* Al2B4P5N [#21]: r2SCAN+rVV10 (remark: doubtful: it includes the strain energy of another functional's geometry) mixing enthalpy with respect to I-4m2 AlB2N3 and I-4m2 AlB2P3 285.7 meV per atom